Relaxed structures from a DFT study of Nb on Si's site at the Si core of the basal 90° Shockley partial in SiC (P63mc)

They can include metastable forms and reference structures, such as a clean host or a free molecule. Learned potentials proposed many of the starting structures, and made any amorphous part.

The defect in the dipole's cell (C448NbSi447, charge +2, net moment 1 μB), relaxed in r2SCAN:
896
Lattice="19.5527 -20.1928 -1.5565 17.7566 20.1928 1.5522 0 0 12.3107" pbc="T T T"
Si 8.973 -2.386 -0.185
C 8.888 -5.504 -0.063
Si 30.434 -2.1 -0.053
C 17.586 -17.962 -0.015
Si 19.379 -17.339 -0.01
C 19.458 -15.448 -0.011
Si 15.949 -14.786 -0.012
Si 21.248 -14.824 -0.012
C 15.972 -12.901 -0.012
C 21.284 -12.921 -0.013
Si 14.208 -12.27 -0.013
Si 19.513 -12.288 -0.012
Si 24.853 -12.313 -0.019
C 14.203 -10.4 -0.013
C 19.518 -10.396 -0.011
C 24.864 -10.398 -0.013
Si 12.428 -9.787 -0.014
Si 17.74 -9.765 -0.011
Si 23.079 -9.763 -0.012
Si 28.433 -9.764 -0.015
C 12.409 -7.915 -0.019
C 17.715 -7.873 -0.01
C 23.068 -7.851 -0.008
C 28.441 -7.824 -0.007
Si 8.881 -7.352 -0.035
Si 14.167 -7.281 -0.012
Si 19.482 -7.244 -0.009
Si 24.846 -7.215 -0.01
Si 30.239 -7.214 -0.019
C 14.126 -5.405 -0.008
C 19.427 -5.353 -0.006
C 24.807 -5.301 -0.004
C 30.266 -5.29 -0.027
Si 10.642 -4.886 -0.019
Si 5.41 -4.812 -0.021
Si 15.868 -4.748 -0.005
Si 21.187 -4.713 -0.007
Si 26.584 -4.655 -0.003
Si 32.096 -4.691 -0.017
C 10.652 -3.055 -0.008
C 5.492 -2.926 -0.019
C 15.77 -2.857 0.003
C 21.072 -2.815 -0.009
C 32.196 -2.782 -0.031
C 26.451 -2.729 -0.015
Si 13.984 -2.253 0.004
Si 3.793 -2.238 0.01
Si 19.251 -2.2 -0.003
Si 24.573 -2.129 -0.009
C 13.784 -0.365 0.029
C 19.052 -0.313 0.001
C 36.013 -0.302 -0.01
C 4.057 -0.346 0.07
Si 5.935 0.243 0.123
Si 11.989 0.23 0.072
Si 27.177 0.537 0.358
Si 9.405 0.205 1.202
C 8.072 -3.028 1.363
Si 25.074 0.523 1.41
C 8.969 2.096 1.413
C 20.236 -17.979 1.533
C 22.122 -15.465 1.529
C 16.811 -15.429 1.526
Si 23.923 -14.852 1.522
Si 18.591 -14.805 1.527
C 13.327 -12.879 1.527
C 18.624 -12.911 1.527
C 23.954 -12.939 1.521
Si 16.859 -12.278 1.526
Si 22.178 -12.298 1.526
C 11.548 -10.409 1.525
C 16.858 -10.397 1.527
C 22.188 -10.397 1.527
C 27.539 -10.407 1.523
Si 9.772 -9.805 1.523
Si 15.083 -9.774 1.527
Si 20.404 -9.765 1.528
Si 25.76 -9.759 1.525
C 9.763 -7.943 1.511
C 15.059 -7.892 1.526
C 20.384 -7.865 1.53
C 25.76 -7.826 1.53
Si 11.527 -7.323 1.526
Si 16.819 -7.257 1.529
Si 22.157 -7.234 1.531
Si 27.547 -7.19 1.535
C 6.256 -5.457 1.516
C 11.506 -5.463 1.529
C 16.767 -5.371 1.533
C 22.106 -5.336 1.533
C 27.551 -5.218 1.546
Si 8.029 -4.876 1.457
Si 13.238 -4.786 1.53
Si 18.517 -4.728 1.534
Si 23.872 -4.689 1.535
Si 29.421 -4.674 1.532
C 2.892 -2.871 1.541
C 13.165 -2.896 1.542
C 18.406 -2.833 1.538
C 23.752 -2.791 1.538
C 29.608 -2.779 1.527
Si 6.374 -2.358 1.526
Si 11.393 -2.31 1.526
Si 16.602 -2.216 1.544
Si 21.911 -2.18 1.537
Si 33.141 -2.171 1.524
C 1.347 -0.316 1.549
C 21.687 -0.296 1.536
C 33.37 -0.277 1.498
Si 19.884 0.329 1.544
Si 35.176 0.341 1.523
Si 29.99 0.441 1.52
C 19.724 2.22 1.544
Si 5.186 2.796 1.544
Si 10.753 2.758 1.516
Si 16.152 2.823 1.548
Si 21.463 2.868 1.542
Si 31.882 2.914 1.541
C 5.25 4.698 1.535
C 10.689 4.661 1.531
C 16.069 4.713 1.544
C 21.397 4.748 1.546
C 31.929 4.79 1.541
Si 7.058 5.306 1.508
Si 12.47 5.316 1.54
Si 17.837 5.356 1.544
Si 28.428 5.465 1.545
C 7.078 7.231 1.527
C 12.444 7.228 1.541
C 17.799 7.25 1.544
C 23.12 7.281 1.547
C 28.426 7.323 1.541
Si 10.655 7.853 1.538
Si 16.013 7.87 1.543
Si 21.341 7.889 1.545
Si 26.651 7.92 1.546
C 10.658 9.775 1.542
C 16.008 9.765 1.544
C 21.329 9.764 1.543
C 26.643 9.776 1.538
Si 14.231 10.401 1.544
Si 19.558 10.396 1.543
Si 24.866 10.384 1.54
C 24.865 12.25 1.535
C 14.252 12.31 1.546
C 19.573 12.286 1.544
Si 16.044 12.929 1.546
Si 21.348 12.899 1.542
C 16.098 14.825 1.547
C 21.39 14.78 1.543
Si 17.897 15.45 1.548
Si 16.267 17.996 1.549
Nb 27.645 -2.152 1.599
C 11.155 -0.42 1.593
C 16.392 -0.331 1.562
Si 3.157 0.303 1.567
Si 14.567 0.286 1.585
C 3.356 2.195 1.55
C 14.383 2.179 1.552
C 30.108 2.311 1.554
C 24.918 2.373 1.552
Si 26.664 2.995 1.599
C 26.668 4.843 1.571
Si 23.144 5.406 1.551
C 18.01 17.347 1.554
C 28.237 -0.187 1.732
C 6.746 -0.522 1.758
C 8.277 -0.527 2.471
Si 8.808 -2.357 2.906
Si 8.881 -7.338 3.045
C 8.877 -5.48 3.02
Si 10.616 -4.83 3.05
C 24.402 -0.246 3.008
C 30.839 -0.238 3.018
Si 7.944 2.719 2.972
C 7.955 4.643 3.026
C 17.58 -17.962 3.066
Si 19.375 -17.338 3.069
C 19.455 -15.447 3.067
Si 15.956 -14.776 3.065
Si 21.245 -14.823 3.066
C 15.977 -12.895 3.066
C 21.282 -12.921 3.065
Si 14.21 -12.272 3.067
Si 19.512 -12.288 3.066
Si 24.855 -12.315 3.058
C 14.205 -10.402 3.066
C 19.518 -10.397 3.067
C 24.865 -10.399 3.064
Si 12.431 -9.792 3.064
Si 17.739 -9.767 3.067
Si 23.08 -9.763 3.066
Si 28.433 -9.764 3.063
C 12.415 -7.926 3.059
C 17.715 -7.874 3.068
C 23.069 -7.85 3.069
C 28.441 -7.824 3.073
Si 14.169 -7.282 3.063
Si 19.481 -7.245 3.07
Si 24.847 -7.215 3.071
Si 30.24 -7.214 3.077
C 14.129 -5.406 3.065
C 19.426 -5.354 3.073
C 24.811 -5.3 3.073
C 30.269 -5.291 3.088
Si 5.411 -4.818 3.065
Si 15.867 -4.746 3.072
Si 21.186 -4.714 3.074
Si 26.59 -4.661 3.108
Si 32.103 -4.698 3.077
C 5.498 -2.941 3.073
C 10.574 -2.936 3.057
C 15.766 -2.853 3.08
C 21.069 -2.818 3.078
C 32.215 -2.8 3.087
Si 3.788 -2.248 3.08
Si 13.974 -2.247 3.087
Si 19.25 -2.201 3.079
Si 24.61 -2.131 3.068
Si 30.472 -2.101 3.084
C 13.698 -0.365 3.141
C 3.974 -0.35 3.109
C 19.051 -0.316 3.081
C 36.005 -0.3 3.075
Si 5.768 0.24 3.146
Si 0.512 0.323 3.093
Si 17.243 0.313 3.091
Si 22.542 0.362 3.052
Si 32.591 0.372 3.052
C 6.071 2.132 3.067
C 11.663 2.121 3.087
C 17.071 2.205 3.085
C 22.355 2.245 3.083
C 32.721 2.262 3.075
C 27.535 2.378 3.144
Si 2.493 2.831 3.092
Si 13.452 2.783 3.091
Si 18.822 2.845 3.082
Si 24.068 2.932 3.096
Si 34.5 2.878 3.076
Si 29.29 3.014 3.087
C 13.378 4.682 3.081
C 18.742 4.73 3.083
C 24.033 4.797 3.099
C 29.303 4.856 3.08
Si 9.76 5.278 3.065
Si 15.156 5.336 3.083
Si 20.499 5.375 3.084
Si 31.077 5.445 3.079
Si 25.782 5.45 3.103
C 9.759 7.21 3.075
C 15.123 7.24 3.082
C 20.464 7.261 3.083
C 25.771 7.31 3.089
Si 7.978 7.86 3.07
Si 13.334 7.86 3.082
Si 18.683 7.879 3.082
Si 23.993 7.906 3.085
Si 29.312 7.925 3.08
C 13.333 9.769 3.083
C 18.673 9.765 3.082
C 23.983 9.768 3.08
Si 11.555 10.416 3.081
Si 16.9 10.399 3.083
Si 22.211 10.391 3.081
C 11.57 12.345 3.085
C 16.92 12.298 3.084
C 22.217 12.269 3.08
Si 13.371 12.949 3.084
Si 18.702 12.918 3.084
Si 23.99 12.869 3.073
C 18.755 14.808 3.086
C 13.415 14.855 3.084
Si 20.542 15.427 3.084
Si 15.231 15.467 3.086
C 15.34 17.367 3.087
Si 18.917 17.98 3.094
C 26.464 -2.732 3.185
Si 11.818 0.221 3.188
Si 27.899 0.584 3.452
Si 8.34 0.214 4.293
C 8.058 -3.007 4.496
Si 30.001 0.551 4.477
C 8.797 2.082 4.503
C 20.234 -17.977 4.607
C 22.121 -15.464 4.603
C 16.806 -15.432 4.605
Si 23.922 -14.85 4.597
Si 18.588 -14.807 4.606
C 13.323 -12.886 4.606
C 18.623 -12.913 4.606
C 23.954 -12.938 4.597
Si 16.858 -12.279 4.606
Si 22.178 -12.298 4.603
C 11.549 -10.409 4.603
C 16.858 -10.397 4.607
C 22.189 -10.396 4.605
C 27.539 -10.408 4.599
Si 9.772 -9.806 4.598
Si 15.083 -9.772 4.605
Si 20.406 -9.764 4.606
Si 25.758 -9.761 4.604
C 9.764 -7.945 4.584
C 15.058 -7.89 4.604
C 20.387 -7.862 4.608
C 25.757 -7.833 4.609
Si 11.526 -7.321 4.589
Si 16.818 -7.256 4.607
Si 22.161 -7.231 4.609
Si 27.542 -7.194 4.617
C 6.257 -5.463 4.597
C 11.504 -5.458 4.582
C 16.765 -5.371 4.61
C 22.113 -5.33 4.612
C 27.533 -5.254 4.632
Si 8.02 -4.867 4.556
Si 13.244 -4.797 4.604
Si 18.516 -4.729 4.612
Si 23.883 -4.681 4.616
Si 29.34 -4.616 4.608
C 2.894 -2.866 4.621
C 13.179 -2.917 4.614
C 18.403 -2.835 4.616
C 23.774 -2.772 4.621
C 29.333 -2.627 4.592
Si 11.412 -2.363 4.627
Si 6.378 -2.299 4.609
Si 16.602 -2.217 4.619
Si 21.924 -2.181 4.616
Si 33.15 -2.172 4.616
C 1.363 -0.317 4.641
C 16.404 -0.331 4.627
C 21.711 -0.296 4.595
C 33.368 -0.278 4.61
Si 14.591 0.288 4.642
Si 19.889 0.331 4.612
Si 35.173 0.342 4.618
Si 25.12 0.396 4.587
C 3.371 2.189 4.634
C 14.398 2.181 4.625
C 19.724 2.22 4.621
C 24.964 2.283 4.627
C 30.147 2.395 4.617
Si 10.683 2.685 4.599
Si 5.206 2.782 4.628
Si 16.159 2.826 4.623
Si 21.461 2.868 4.619
Si 31.905 2.946 4.614
C 10.656 4.621 4.611
C 5.258 4.688 4.615
C 16.073 4.715 4.621
C 21.396 4.749 4.623
C 26.666 4.837 4.645
C 31.943 4.812 4.617
Si 7.065 5.293 4.588
Si 12.452 5.296 4.617
Si 17.839 5.358 4.621
Si 23.141 5.416 4.627
Si 28.429 5.458 4.627
C 7.081 7.223 4.604
C 12.436 7.217 4.618
C 17.8 7.251 4.621
C 23.117 7.286 4.625
C 28.427 7.319 4.622
Si 10.653 7.853 4.615
Si 16.014 7.871 4.621
Si 21.339 7.891 4.622
Si 26.652 7.919 4.625
C 10.658 9.776 4.619
C 16.008 9.766 4.621
C 21.328 9.765 4.62
C 26.643 9.774 4.615
Si 14.231 10.404 4.621
Si 19.557 10.396 4.621
Si 24.868 10.386 4.617
C 14.252 12.313 4.623
C 19.572 12.286 4.622
C 24.866 12.254 4.612
Si 16.044 12.93 4.623
Si 21.347 12.898 4.62
C 16.098 14.826 4.625
C 21.39 14.778 4.621
Si 17.898 15.451 4.626
C 18.009 17.35 4.632
Si 16.264 17.996 4.63
Si 27.375 -2.073 4.7
C 6.595 -0.402 4.688
Si 3.185 0.298 4.667
Si 26.668 2.989 4.662
C 11.024 -0.533 4.837
C 26.896 -0.237 4.775
C 9.482 -0.554 5.513
Si 8.973 -2.386 5.971
C 17.581 -17.963 6.14
Si 19.377 -17.34 6.146
C 19.457 -15.448 6.144
Si 15.944 -14.79 6.143
Si 21.247 -14.824 6.144
C 15.97 -12.903 6.143
C 21.283 -12.922 6.142
Si 14.207 -12.27 6.143
Si 19.513 -12.288 6.144
Si 24.853 -12.314 6.136
C 14.203 -10.4 6.143
C 19.518 -10.396 6.144
C 24.864 -10.399 6.142
Si 12.428 -9.787 6.141
Si 17.74 -9.766 6.145
Si 23.081 -9.761 6.144
Si 28.434 -9.768 6.141
C 12.409 -7.916 6.136
C 17.716 -7.873 6.146
C 23.071 -7.847 6.147
C 28.442 -7.834 6.148
Si 8.882 -7.352 6.12
Si 14.167 -7.281 6.143
Si 19.482 -7.244 6.147
Si 24.852 -7.208 6.149
Si 30.235 -7.21 6.14
C 8.888 -5.504 6.092
C 14.125 -5.405 6.147
C 19.427 -5.353 6.15
C 30.258 -5.284 6.135
Si 10.642 -4.886 6.137
Si 5.41 -4.812 6.134
Si 15.867 -4.748 6.15
Si 32.086 -4.69 6.143
C 10.652 -3.055 6.147
C 5.493 -2.926 6.136
C 32.162 -2.78 6.137
Si 30.378 -2.109 6.127
C 24.289 -0.263 6.12
C 30.635 -0.214 6.081
Si 22.494 0.362 6.145
Si 32.511 0.38 6.126
C 11.689 2.122 6.142
Si 7.955 2.723 6.09
Si 24.071 2.935 6.148
C 7.959 4.646 6.126
Si 9.76 5.282 6.145
Si 7.979 7.86 6.146
C 24.823 -5.289 6.154
Si 21.187 -4.713 6.15
Si 26.612 -4.636 6.19
C 15.768 -2.857 6.158
C 21.07 -2.815 6.152
Si 13.982 -2.253 6.159
Si 3.794 -2.238 6.166
Si 19.25 -2.201 6.155
Si 24.64 -2.139 6.176
C 13.783 -0.366 6.184
C 4.058 -0.346 6.226
C 19.055 -0.314 6.157
C 36.015 -0.302 6.151
Si 11.989 0.23 6.227
Si 0.507 0.324 6.168
Si 17.235 0.312 6.169
C 6.101 2.141 6.183
C 17.069 2.204 6.165
C 22.355 2.246 6.158
C 32.701 2.261 6.153
C 27.519 2.36 6.214
Si 2.49 2.834 6.167
Si 13.464 2.795 6.154
Si 18.822 2.843 6.162
Si 34.491 2.873 6.157
Si 29.284 2.966 6.169
C 13.383 4.689 6.156
C 18.742 4.729 6.161
C 24.035 4.796 6.162
C 29.295 4.826 6.165
Si 15.159 5.339 6.158
Si 20.499 5.374 6.162
Si 25.784 5.448 6.178
Si 31.07 5.434 6.157
C 9.759 7.212 6.152
C 15.124 7.241 6.159
C 20.464 7.26 6.161
C 25.771 7.308 6.166
Si 13.335 7.859 6.156
Si 18.683 7.879 6.161
Si 23.994 7.905 6.163
Si 29.312 7.926 6.158
C 13.334 9.766 6.158
C 18.673 9.765 6.16
C 23.984 9.768 6.157
Si 11.557 10.411 6.16
Si 16.899 10.399 6.161
Si 22.211 10.39 6.159
C 11.575 12.333 6.164
C 16.919 12.298 6.162
C 22.217 12.268 6.158
Si 13.373 12.946 6.165
Si 18.702 12.918 6.162
Si 23.991 12.866 6.153
C 13.421 14.849 6.169
C 18.755 14.809 6.164
Si 20.543 15.43 6.163
Si 15.234 15.465 6.167
C 15.346 17.365 6.173
Si 18.92 17.98 6.175
C 26.558 -2.696 6.256
Si 5.935 0.243 6.278
Si 27.234 0.562 6.45
Si 9.405 0.205 7.357
C 8.072 -3.028 7.518
Si 8.029 -4.876 7.612
Si 25.023 0.536 7.616
C 8.969 2.096 7.569
C 20.235 -17.979 7.687
C 22.122 -15.466 7.684
C 16.807 -15.431 7.681
Si 23.922 -14.852 7.677
Si 18.588 -14.807 7.682
C 13.326 -12.88 7.682
C 18.623 -12.912 7.682
C 23.954 -12.94 7.677
Si 16.858 -12.279 7.682
Si 22.179 -12.298 7.681
C 11.548 -10.41 7.681
C 16.858 -10.398 7.682
C 22.189 -10.396 7.683
C 27.539 -10.409 7.678
Si 9.772 -9.805 7.679
Si 15.083 -9.774 7.682
Si 20.405 -9.765 7.684
Si 25.759 -9.761 7.681
C 9.763 -7.943 7.666
C 15.059 -7.893 7.681
C 20.386 -7.863 7.686
C 25.759 -7.834 7.686
Si 11.527 -7.323 7.681
Si 16.818 -7.257 7.685
Si 22.16 -7.232 7.686
Si 27.547 -7.199 7.69
C 6.257 -5.457 7.671
C 11.506 -5.464 7.685
C 16.765 -5.372 7.688
C 22.111 -5.334 7.688
C 27.553 -5.272 7.702
Si 13.237 -4.786 7.685
Si 18.516 -4.728 7.689
Si 23.88 -4.687 7.691
Si 29.38 -4.66 7.688
C 2.893 -2.872 7.696
C 13.165 -2.896 7.698
C 18.401 -2.834 7.692
C 23.767 -2.787 7.692
C 29.442 -2.75 7.686
Si 6.374 -2.358 7.681
Si 11.393 -2.31 7.682
Si 16.599 -2.217 7.698
Si 21.923 -2.183 7.691
Si 33.122 -2.173 7.681
C 11.154 -0.42 7.748
C 1.349 -0.317 7.705
C 16.389 -0.331 7.715
C 21.699 -0.296 7.689
C 33.358 -0.279 7.656
Si 3.158 0.303 7.722
Si 14.566 0.286 7.74
Si 19.886 0.33 7.697
Si 35.17 0.34 7.679
Si 29.926 0.42 7.668
C 3.357 2.194 7.706
C 14.382 2.179 7.706
C 19.728 2.22 7.699
C 30.081 2.298 7.709
C 24.93 2.368 7.711
Si 5.186 2.796 7.699
Si 10.753 2.757 7.671
Si 16.151 2.823 7.702
Si 21.466 2.87 7.699
Si 31.867 2.905 7.696
C 5.251 4.698 7.691
C 10.689 4.661 7.686
C 16.068 4.713 7.699
C 21.398 4.748 7.702
C 26.669 4.842 7.725
C 31.922 4.783 7.696
Si 7.058 5.306 7.664
Si 12.47 5.316 7.695
Si 17.836 5.357 7.699
Si 23.146 5.405 7.707
Si 28.43 5.465 7.702
C 7.078 7.23 7.682
C 12.444 7.227 7.696
C 17.799 7.251 7.699
C 23.121 7.279 7.702
C 28.426 7.323 7.697
Si 10.656 7.851 7.693
Si 16.013 7.87 7.699
Si 21.341 7.888 7.7
Si 26.652 7.92 7.703
C 10.658 9.773 7.697
C 16.008 9.765 7.699
C 21.33 9.763 7.698
C 26.643 9.776 7.693
Si 14.231 10.401 7.699
Si 19.559 10.396 7.699
Si 24.867 10.384 7.695
C 24.865 12.25 7.69
C 14.253 12.31 7.702
C 19.573 12.286 7.7
Si 16.044 12.928 7.702
Si 21.349 12.899 7.697
C 16.099 14.824 7.705
C 21.391 14.78 7.698
Si 17.898 15.449 7.705
C 18.01 17.346 7.711
Si 16.267 17.995 7.709
Si 27.642 -2.112 7.755
Si 26.677 2.998 7.761
C 6.747 -0.522 7.913
C 28.09 -0.237 7.87
C 8.278 -0.526 8.627
Si 8.808 -2.357 9.061
Si 7.944 2.719 9.127
C 17.579 -17.962 9.218
Si 19.374 -17.339 9.223
C 19.455 -15.447 9.221
Si 15.955 -14.777 9.221
Si 21.245 -14.823 9.221
C 15.977 -12.896 9.222
C 21.282 -12.921 9.219
Si 14.21 -12.272 9.223
Si 19.512 -12.288 9.221
Si 24.855 -12.315 9.213
C 14.205 -10.403 9.222
C 19.518 -10.396 9.222
C 24.865 -10.401 9.219
Si 12.431 -9.792 9.219
Si 17.739 -9.767 9.222
Si 23.081 -9.762 9.221
Si 28.434 -9.766 9.219
C 12.415 -7.926 9.215
C 17.715 -7.875 9.223
C 23.072 -7.848 9.224
C 28.442 -7.833 9.229
Si 8.881 -7.339 9.2
Si 14.169 -7.282 9.219
Si 19.481 -7.245 9.224
Si 24.852 -7.209 9.224
Si 30.235 -7.21 9.23
C 8.877 -5.48 9.175
C 14.128 -5.406 9.22
C 19.426 -5.354 9.227
C 24.824 -5.293 9.226
C 30.26 -5.285 9.238
Si 5.411 -4.818 9.22
Si 10.616 -4.83 9.205
Si 15.867 -4.746 9.227
Si 21.185 -4.714 9.226
Si 32.091 -4.698 9.228
Si 26.613 -4.636 9.226
C 5.498 -2.941 9.228
C 10.574 -2.936 9.212
C 15.765 -2.853 9.235
C 21.064 -2.819 9.224
C 32.18 -2.797 9.231
C 26.56 -2.697 9.218
Si 3.789 -2.248 9.235
Si 13.974 -2.247 9.242
Si 19.247 -2.201 9.229
Si 24.663 -2.139 9.202
Si 30.411 -2.115 9.219
C 19.045 -0.316 9.23
C 24.403 -0.25 9.174
C 36.005 -0.301 9.227
C 30.794 -0.246 9.159
Si 0.512 0.323 9.247
Si 17.24 0.312 9.242
Si 22.528 0.363 9.216
Si 32.563 0.37 9.199
C 6.071 2.132 9.222
C 11.662 2.121 9.242
C 17.071 2.205 9.239
C 22.359 2.245 9.239
C 32.709 2.258 9.228
Si 2.493 2.831 9.247
Si 13.452 2.783 9.246
Si 18.822 2.845 9.236
Si 34.492 2.875 9.23
Si 29.285 3.01 9.249
C 7.956 4.643 9.182
C 13.378 4.682 9.236
C 18.742 4.73 9.237
C 29.302 4.854 9.237
Si 9.76 5.278 9.221
Si 15.156 5.336 9.238
Si 20.498 5.376 9.239
Si 31.075 5.443 9.236
C 9.759 7.209 9.231
C 15.123 7.239 9.238
C 20.464 7.261 9.238
C 25.772 7.308 9.245
Si 7.979 7.859 9.225
Si 13.334 7.86 9.237
Si 18.683 7.879 9.238
Si 23.994 7.905 9.241
Si 29.312 7.924 9.237
C 13.332 9.768 9.238
C 18.673 9.765 9.237
C 23.984 9.768 9.235
Si 11.555 10.416 9.237
Si 16.9 10.399 9.238
Si 22.211 10.391 9.236
C 11.569 12.345 9.24
C 16.92 12.297 9.24
C 22.217 12.269 9.235
Si 13.369 12.95 9.239
Si 18.702 12.917 9.239
Si 23.99 12.869 9.229
C 18.756 14.807 9.242
C 13.412 14.854 9.24
Si 20.543 15.427 9.24
Si 15.227 15.467 9.242
C 15.329 17.368 9.243
Si 18.919 17.979 9.249
C 13.697 -0.365 9.297
C 3.975 -0.35 9.265
Si 5.769 0.24 9.301
Si 11.818 0.22 9.343
C 27.533 2.378 9.305
Si 24.072 2.931 9.269
C 24.036 4.794 9.254
Si 25.785 5.447 9.262
Si 27.873 0.577 9.61
Si 8.34 0.214 10.449
Si 29.978 0.547 10.632
C 9.764 -7.945 10.739
Si 11.526 -7.321 10.745
C 11.505 -5.458 10.738
Si 8.02 -4.867 10.711
C 8.058 -3.007 10.652
C 23.77 -2.777 10.742
C 21.686 -0.297 10.743
C 8.797 2.082 10.658
Si 7.065 5.293 10.743
C 20.234 -17.977 10.761
C 22.121 -15.464 10.758
C 16.809 -15.431 10.76
Si 23.922 -14.85 10.752
Si 18.59 -14.807 10.761
C 13.323 -12.887 10.761
C 18.624 -12.912 10.761
C 23.954 -12.938 10.753
Si 16.859 -12.278 10.761
Si 22.178 -12.298 10.757
C 11.549 -10.409 10.758
C 16.858 -10.396 10.761
C 22.188 -10.396 10.76
C 27.538 -10.408 10.756
Si 9.772 -9.806 10.753
Si 15.083 -9.772 10.76
Si 20.405 -9.764 10.761
Si 25.758 -9.761 10.758
C 15.058 -7.89 10.759
C 20.386 -7.863 10.763
C 25.757 -7.833 10.764
Si 16.818 -7.256 10.762
Si 22.16 -7.231 10.763
Si 27.541 -7.192 10.764
C 6.257 -5.463 10.752
C 16.765 -5.371 10.765
C 22.112 -5.332 10.764
C 27.531 -5.252 10.774
Si 13.244 -4.797 10.759
Si 18.516 -4.728 10.766
Si 23.881 -4.682 10.758
Si 29.339 -4.613 10.763
C 2.894 -2.866 10.776
C 13.179 -2.917 10.77
C 18.404 -2.834 10.77
C 29.333 -2.629 10.767
Si 11.412 -2.363 10.782
Si 6.378 -2.299 10.764
Si 16.602 -2.217 10.774
Si 21.919 -2.18 10.754
Si 33.148 -2.173 10.752
Si 27.367 -2.07 10.795
C 6.595 -0.402 10.843
C 1.363 -0.317 10.795
C 16.404 -0.331 10.781
C 33.36 -0.279 10.751
Si 3.185 0.298 10.822
Si 14.591 0.288 10.797
Si 19.879 0.33 10.762
Si 35.169 0.342 10.766
Si 25.107 0.389 10.767
C 3.37 2.189 10.789
C 14.398 2.181 10.779
C 19.72 2.22 10.774
C 24.962 2.28 10.793
C 30.146 2.391 10.774
Si 10.683 2.684 10.755
Si 5.206 2.782 10.783
Si 16.159 2.826 10.778
Si 21.458 2.868 10.777
Si 31.901 2.944 10.771
Si 26.67 2.978 10.832
C 10.656 4.621 10.766
C 5.258 4.688 10.771
C 16.073 4.715 10.776
C 21.395 4.749 10.777
C 26.666 4.831 10.805
C 31.942 4.811 10.773
Si 12.452 5.295 10.772
Si 17.839 5.358 10.776
Si 23.14 5.416 10.784
Si 28.429 5.454 10.786
C 7.081 7.223 10.76
C 12.436 7.216 10.774
C 17.8 7.251 10.777
C 23.117 7.286 10.779
C 28.426 7.316 10.778
Si 10.653 7.852 10.77
Si 16.014 7.87 10.776
Si 21.339 7.891 10.777
Si 26.652 7.917 10.781
C 10.658 9.773 10.774
C 16.008 9.766 10.776
C 21.328 9.765 10.775
C 26.643 9.774 10.771
Si 14.231 10.403 10.776
Si 19.558 10.396 10.777
Si 24.868 10.386 10.772
C 14.252 12.312 10.777
C 19.572 12.285 10.777
C 24.866 12.254 10.767
Si 16.044 12.929 10.778
Si 21.348 12.898 10.775
C 16.098 14.825 10.779
C 21.39 14.778 10.777
Si 17.897 15.451 10.78
C 18.009 17.349 10.785
Si 16.264 17.995 10.781
C 26.887 -0.238 10.943
C 11.024 -0.533 10.992
C 9.483 -0.554 11.669
C 30.661 -0.208 12.231
Si 7.955 2.722 12.246
C 24.229 -0.268 12.265
Si 0.506 0.324 12.32
Si 17.234 0.312 12.324
Si 22.477 0.352 12.292
Si 32.523 0.382 12.275
C 6.101 2.141 12.339
C 11.69 2.122 12.298
C 17.067 2.204 12.32
C 22.346 2.243 12.311
C 32.709 2.263 12.307
Si 2.49 2.834 12.321
Si 13.464 2.795 12.31
Si 18.821 2.843 12.317
Si 24.062 2.934 12.315
Si 34.495 2.875 12.311
Si 29.281 2.958 12.328
C 7.959 4.646 12.281
C 13.383 4.689 12.312
C 18.742 4.728 12.316
C 24.03 4.798 12.316
C 29.296 4.822 12.322
Si 9.76 5.282 12.3
Si 15.159 5.339 12.313
Si 20.498 5.374 12.317
Si 25.782 5.446 12.336
Si 31.069 5.433 12.314
C 9.759 7.212 12.308
C 15.125 7.241 12.314
C 20.464 7.261 12.316
C 25.77 7.308 12.322
Si 7.979 7.86 12.302
Si 13.335 7.859 12.311
Si 18.683 7.879 12.316
Si 23.994 7.905 12.318
Si 29.312 7.925 12.314
C 13.334 9.766 12.313
C 18.673 9.765 12.316
C 23.984 9.768 12.312
Si 11.557 10.411 12.313
Si 16.899 10.399 12.316
Si 22.211 10.39 12.314
C 11.575 12.333 12.316
C 16.919 12.298 12.317
C 22.217 12.268 12.313
Si 13.373 12.946 12.317
Si 18.702 12.918 12.316
Si 23.991 12.866 12.308
C 13.421 14.849 12.318
C 18.755 14.809 12.318
Si 20.543 15.43 12.318
Si 15.233 15.465 12.318
C 15.345 17.365 12.318
Si 18.92 17.98 12.328
C 27.524 2.35 12.382
